Ir on Si's site in beta-Si3N4 (space group P63/m) (charge +1) was studied in r2SCAN (remark: such values missed their lab check), where its N 1s EB(defective) − EB(pristine) in the initial-state picture for an atom 1.8 Å from the defect centre equals 2.27 eV, its mean initial-state N 1s binding energy shift of 2 atoms at 1.9 Å from the defect centre, relative to the pristine crystal equals 1.16 eV, its N 1s EB(defective) − EB(pristine) in the initial-state picture for an atom 2.0 Å from the defect centre equals 1.39 eV, its N 1s EB(defective) − EB(pristine) in the initial-state picture for an atom 2.6 Å from the defect centre equals 1.56 eV and its mean initial-state N 1s binding energy shift of 2 atoms at 3.3 Å from the defect centre, relative to the pristine crystal equals 0.65 eV.

Within harmonic transition-state theory on optB88-vdW//rev-vdW-DF2, CH2C(C)CH(a) → CH2CC(a) + CH(a) on Ru(0001) precovered with 3.9 × 10¹⁴ CN/cm² (1.02 nm² cell) (remark: the same calculation in rev-vdW-DF2 missed its lab check on clean surfaces' barriers) is found to have a base-10 logarithm of the forward reaction rate constant in s⁻¹ at 200 °C of 6.5, a base-10 logarithm of the forward reaction rate constant in s⁻¹ at 300 °C of 7.8 and a base-10 logarithm of the forward reaction rate constant in s⁻¹ at 400 °C of 8.7.

copper was studied in r2SCAN (VASP) (remark: not checked against measurements), where its ρλ at constant λ equals 6.57 ×10⁻¹⁶ Ω m².

Within one-shot HSE06 on r2SCAN+rVV10 orbitals and geometries, a free-standing HfO2 slab (parent phase: tetragonal P42/nmc, orientation: (112), cation layers: 5) (indexed on a 3.6 × 3.6 × 5.2 Å cell, bare, held to its symmetry) (remark: not checked against measurements; keeps its phase only while its symmetry is held; the k-mesh can miss a band edge) is found to have an EA (bulk band edge, mean of both faces) of 1.06 eV.

A surface O atom (bonded to H, and to Cl of the adsorbate; donating an H bond to O; 1.2 Å above the adsorbate-free surface's top heavy atom) beside reacted Cl2 (split into Cl (on Zr) and ClHO (with OH from the slab, on Zr)) on hydroxylated monoclinic ZrO2 (-111) facet with 4.5 μ-OH groups per nm² (coverage 0.75 per nm²) was studied in HSE06 ΔSCF on r2SCAN+rVV10 geometries (remark: its lab check passed, but had no case like this; other products may be lower; less sure, as electrons probably drifted into a level that the hole pulls down), where its BE(O 1s) relative to E_vac of the surface prior to adsorption (single-line experimental calibration) equals 537.39 eV and its O 1s BE shift from the substrate signal equals 2.76 eV.

the aqueous equilibrium [In(NH3)2(H2O)4]³⁺ + NH3 ⇌ [In(NH3)3(H2O)3]³⁺ + H2O was studied in PBE0-D3(BJ)/SMD//B3LYP-D4 with no outer waters (remark: the same calculation in ωB97M-V/SMD missed its lab check; the method's mean absolute error on like measurements is 8.8 log units), where its binding constant expressed as log10 K at 25 °C equals 7.7.

A surface Si atom (bonded to 4 Ni and Si, and to O of the adsorbate; 0.1 Å above the adsorbate-free surface's top heavy atom) beside intact adsorbed SiMe3(OMe) on bare (010) surface of NiSi (space group Pnma, b < a and b < c) (coverage 0.89 per nm²) was studied in RPBE ΔSCF on r2SCAN+rVV10 geometries (remark: its lab check passed, but had no case like this; the thin slab distorts; the surface is metastable, as it has a lower form), where its Si 2p3/2 core-level binding energy relative to EF (calibrated against one experimental peak) equals 100.15 eV and its Si 2p3/2 BE shift from the substrate signal equals 0.48 eV.

Within rev-vdW-DF2//r2SCAN+rVV10, the reaction Al* + 3 F* + 2 CO(g) → Al vacancy + AlF3(CO)2(g) at a top Al atom (originally bonded to 5 F) on α-AlF3(01-12) at its fivefold site (1.92 nm² cell) (remark: not checked against measurements) is found to have a net reaction energy per atom removed of 3.77 eV.

Within r2SCAN, polar orthorhombic Hf0.5Zr0.5O2 (space group 29) with cation-site Dy at 6.25% and compensating O vacancies on 1.56% of the O sublattice (stress-free, one quasi-random Hf15Zr15Dy2O63 cell, uniform polarization reversal with oxygen crossing the cation planes, through Pbcm) (remark: not checked against measurements) is found to have a ferroelectric switching barrier of 156.5 meV per formula unit, an end-point energy difference of the switching path (final minus initial) at fixed dopant arrangement of 3.8 meV per formula unit and a Psp (half the switching charge along c) of 67.5 μC/cm².

the gas-phase dissociative ionization e⁻ + SiH(vinyl) → SiH⁺ + C2H3 + 2 e⁻ was studied in B2GP-PLYP-D3(BJ)//ωB97X-D3(BJ) (remark: not checked against measurements), where its thermochemical threshold at 0 K equals 11.46 eV.

W migration by the vacancy mechanism in anatase TiO2 (space group I41/amd) (path: the lowest for long-range travel along one line, on Ti's site, paired with a vacancy of Ti, charge -2) was studied in PBEsol (remark: not checked against measurements), where its lowest eigenvalue of the saddle-point elastic dipole tensor relative to the orientation-averaged ground state (positive for lattice expansion) equals -9.3 eV, its second-largest eigenvalue of the migration dipole tensor P_sad − ⟨Pgs⟩, ground state averaged over its orientations, positive sign for dilation equals -8.8 eV and its max. principal value of the migration dipole tensor, transition state minus orientational average of the ground state (> 0 for expansion) equals 9.5 eV.

Interstitial titanium in beta-gallium(III) oxide was studied in DD-RSH-CAM (remark: a lower state may be missing; a further charge may be stable; this method missed its lab check), where its most positive stable charge state equals 4 e and its lower limit of the stable charge states equals 0.00 e.

Al(C2H5)Br2 adsorbate on Al-terminated γ-TiAl (110) was studied in detailed balance with unit sticking on r2SCAN+rVV10//rev-vdW-DF2 (remark: the same calculation in rev-vdW-DF2 missed its lab check on binding energies; the slab's lower magnetic state isn't used), where its log10 of the thermal desorption rate constant k_des in s⁻¹ at 200 °C equals -2.8, its log10 of the thermal desorption rate constant k_des in s⁻¹ at 300 °C equals 0.7 and its log10 of the thermal desorption rate constant k_des in s⁻¹ at 400 °C equals 3.2.

Within r2SCAN-D4//PBE0-D3(BJ), the gas-phase reaction InCp + NH3 → In(NH2) + CpH (remark: not checked against measurements; the saddle lies below the separated products; the barrier from the reactants' complex may be much higher) is found to have a one-step enthalpic barrier at 298 K, measured from the isolated reactants of 92.6 kJ/mol.

A surface O atom (bonded to H and 2 Al, and to Hf of the adsorbate; donating 2 H bonds to O; level with the adsorbate-free surface's top heavy atom; one of 3 alike) beside intact adsorbed HfCl4 on α-Al2O3 (0001) (hydroxylated, bridging OH: 15.3 nm⁻²) (coverage 0.73 per nm²) was studied in r2SCAN on r2SCAN+rVV10 geometries, where its Bader charge on O in the ground state equals -1.48 e, its net Bader charge of the core-ionized oxygen atom, core-hole charge included equals -0.94 e and its difference between the highest and lowest initial-state O 1s shifts of like atoms equals 0.30 eV.

Bis(ethylcyclopentadienyl)ruthenium adsorbed on a full inhibitor layer of bis(dimethylamino)dimethylsilane (bound by SiMe2(NMe2)2 + 2 H* → SiC4H13N* + C2H7N; 2.0 per nm²) on amorphous WO3 surface bearing 4.1 OH groups per square nanometer, a model of the native oxide on W metal (1.46 nm² cell) was studied in transition-state theory on HSE06-D3(BJ)//r2SCAN+rVV10 (remark: not checked against measurements; one patch of a glass that a learned potential made; with estimated vibrations), where its Arrhenius parameter Ea of molecular desorption at 250 °C equals 0.77 eV, its lg(k_des/s⁻¹), molecular desorption, T = 150 °C equals 9.1, its lg(k_des/s⁻¹), molecular desorption, T = 250 °C equals 10.9 and its lg(k_des/s⁻¹), molecular desorption, T = 350 °C equals 12.0.

the step in which adsorbed CH3C(O)CC(CH3)O and adsorbed O react to give adsorbed CH3C(O)CC(CH2)O and adsorbed OH on Ir(211) was studied in harmonic transition-state theory on rev-vdW-DF2 (remark: this method missed its lab check on barriers), where its base-10 logarithm of the per-site forward rate constant in s⁻¹ at 200 °C and unit coverages equals -2.0, its base-10 logarithm of the per-site forward rate constant in s⁻¹ at 300 °C and unit coverages equals 0.4, its base-10 logarithm of the per-site forward rate constant in s⁻¹ at 400 °C and unit coverages equals 2.2 and its 300 °C reverse rate constant per site at unit coverages, log10(k/s⁻¹) equals 2.0.

Within HSE06 on r2SCAN geometries, a Ga atom (bonded to 4 O; 3.41 Å from the defect) at an O vacancy holding two H (charge 0; as two H on metals; the missing O was bonded to 3 In and 1 Ga; nearest metals Ga at 1.9 Å, In at 2.3 Å, In at 2.4 Å, In at 2.8 Å and In at 3.6 Å) in amorphous InGaZnO4 of low density (5.53 g/cm³) (remark: such values missed their lab check; a learned potential made the glass; includes a lasting rearrangement of the glass) is found to have a NQCC C_Q for Ga-71 of -12.3 MHz.

the exchange equilibrium [SiO2F(OH)]^2- + HF <=> [SiO2F2]^2- + H2O in aqueous medium was studied in PBE0-D3(BJ)/SMD//B3LYP-D4 with 12 explicit outer waters (remark: not checked against measurements, and ωB97M-V/SMD's mean absolute error on binding constants is 1.8 log units), where its common logarithm of the reaction equilibrium constant at 25 °C equals 4.6.

Within r2SCAN+rVV10, the etch step *Al + *Cl → AlCl(g) (the Al is an adatom, and takes Cl from the terrace) on Al(111) bearing 0.9 terrace Cl per nm² (1.10 nm² cell) (remark: not checked against measurements) is found to have an energy change of reaction through to fully separated products of 1.21 eV, a reaction energy with the adsorbed products as the final state of -0.06 eV, an E_des(product) of 1.28 eV, a ΔE_rxn with the product adsorbed in its lowest-energy form found of -0.53 eV and a product desorption energy, starting from its lowest-energy adsorption mode found of 1.74 eV.

A Ga atom (bonded to 4 O; 3.33 Å from the defect) at an O vacancy holding one H (charge -1; as H on metal; the missing O was bonded to 2 Ga and 1 Zn; nearest metals Ga at 1.3 Å, Ga at 2.0 Å, Zn at 2.1 Å, Ga at 3.1 Å and Ga at 3.3 Å) in amorphous ternary oxide containing gallium and zinc in a mole ratio of 2 to 1 was studied in LAK on r2SCAN geometries (remark: such values missed their lab check; a learned potential made the glass; metals trap two of the electrons, and in HSE06 such forms are almost never as stable as charge +1), where its NQCC C_Q for Ga-71 equals -17.5 MHz.

Within r2SCAN, polar orthorhombic (Pca21) HfO2 with Co on 6.25% of the cation sites and compensating vacancies on 3.12% of the O sites (stress-free, one quasi-random Hf30Co2O62 cell, uniform polarization reversal with the polar and spacer layers swapping roles) (remark: the same calculation in r2SCAN+rVV10 missed its lab check; real films switch at far lower fields) is found to have an ideal coercive field from the steepest point of the switching energy profile, forward of 13.6 MV/cm and a homogeneous-switching coercive field from the path's steepest slope, backward of 9.2 MV/cm.

Within scalar-relativistic Hartree-Fock, an isolated pair of neutral In and Ir atoms (lowest electronic state found, head-on collision, by centre-of-mass energy) (remark: not checked against measurements; lacks spin-orbit coupling, which matters here) is found to have a r_min at 1 eV of 2.191 angstrom, a r_min at 3 eV of 2.033 angstrom, a r_min at 10 eV of 1.799 angstrom, a r_min at 30 eV of 1.550 angstrom and a r_min at 100 eV of 1.257 angstrom.

monoclinic HfO2, space group P21/c, doped with beryllium (3.12% of cation sites) and containing 1.56% compensating oxygen vacancies (clamped to the polar phase's (001) plane at -2% biaxial strain, in its own lowest orientation, one quasi-random Hf31BeO63 cell) was studied in r2SCAN+rVV10, where its lattice angle β equals 98.1 °, its cell volume normalized per cation site equals 33.32 Å3 and its average in-plane normal stress, (σ1 + σ2)/2, tension positive equals -8.5 GPa.

Within PBE0-D3(BJ), the gas-phase reaction ZrPh4 → ZrPh3 + Ph (remark: not checked against measurements) is found to have a bond dissociation enthalpy, ΔH_298 of 344.3 kJ/mol and a reaction entropy ΔSr (298 K, 1 bar) of 184 J/(mol K).

Within r2SCAN-D4//ωB97X-D3(BJ), the gas-phase reaction HfCl4 + Si(NH2)4 → Hf(NHSi(NH2)3)Cl3 + HCl (second reactant: a molecular model of an amino group; surface modeled: silicon nitride) (remark: not checked against measurements; the pair has a much lower bound form, so the molecule may stay on the site instead; the new group bends back onto the metal, which a surface may not allow) is found to have a ΔHr(T = 298 K) of 1.7 kJ/mol.

Within HSE06-D3(BJ)//r2SCAN+rVV10, the reaction H2O(g) → OH* + H* (dissociative adsorption; OH goes to the Ga rest atom and H to the Ga adatom) at an adatom and the nearest rest atom (bare Ga and bare Ga) on GaN(0001)-(2×2)-Ga_ad, clean surface (1.05 nm² cell) (remark: r2SCAN+rVV10 missed its lab check on barriers) is found to have an Ea (relative to the adsorbed state) of 0.73 eV, a saddle-point energy relative to the separated reactants of -0.59 eV and a reverse reaction barrier of 1.05 eV.

Within HSE06 ΔSCF on r2SCAN+rVV10 geometries, a C atom (in C6H10; bonded to 2 C, and to Si of the surface) of reacted 3-hexyne (turned into C6H10Cl (with Cl from the slab, on Si)) on dimerized Si(100) (2×1) with a monolayer of Cl, one on each dimer atom (coverage 0.85 per nm²) (remark: not checked against measurements; other products may be lower) is found to have a core-level C 1s binding-energy shift (relative to C bonded to 2 C in gaseous hexyne) of -0.51 eV.

Within PBE0-D3(BJ)//ωB97X-D3(BJ), the gas-phase dissociative ionization e⁻ + P(NMe2)2 → P(NMe2) + NMe2⁺ + 2 e⁻ (remark: not checked against measurements; a ground state's spin is unsure; the ion is taken intact, though it has a lower isomer) is found to have a thermochemical threshold at 0 K of 11.42 eV.

Within r2SCAN-D4//ωB97X-D3(BJ), the gas-phase ion-pair formation e⁻ + ZnMe(NEtMe) → ZnMe⁻ + NEtMe⁺ (rearranged) + e⁻ (remark: not checked against measurements) is found to have a thermochemical threshold at 0 K of 7.45 eV.

Within RPBE ΔSCF on r2SCAN+rVV10 geometries, a C atom (bonded to 3 H and C) of intact adsorbed MeCHO on bare W(110) (coverage 0.88 per nm²) (remark: its lab check passed, but had no case like this) is found to have a C 1s core-level binding energy relative to EF (calibrated against one experimental peak) of 284.80 eV.

the ligand substitution [Ga(H2O)6]³⁺ + SO3²⁻ → [Ga(SO3)(H2O)5]⁺ + H2O in water (ligand, in any protonation state: sulfite) was studied in PBE0-D3(BJ)/SMD//B3LYP-D4 with no outer waters (remark: the same calculation in ωB97M-V/SMD missed its lab check; the method's mean absolute error on like measurements is 8.8 log units), where its binding constant expressed as log10 K at 25 °C equals 28.2.